r²SCAN predicts that rhombohedral Ca2 Ir3 O8 [R-3m, No. 166] has a calculated band gap with spin-orbit coupling of 0.00 eV.
r²SCAN+rVV10 predicts that Zr5Te6 [P-3m1] has a calculated band gap with spin-orbit coupling of 0.00 eV.
r²SCAN+rVV10 predicts that rock-salt CdTe [Fm-3m] has a calculated band gap with spin-orbit coupling of 0.00 eV. When CdTe (phase not stated) is measured, the band gap is 1.5 eV (unstressed).
r²SCAN gives HfZr2C3 [P-3m1] a calculated band gap with spin-orbit coupling of 0.00 eV.